First-principles data

When Ag4CoIr3Te8 (space group R-3m) is calculated with GGA-PBEsol (remark: doubtful: the cell and its end members may not have kept one structure), the ΔH_mix relative to AgIrTe2 (R-3m) and AgCoTe2 (R-3m) is 11.60 meV atom⁻¹.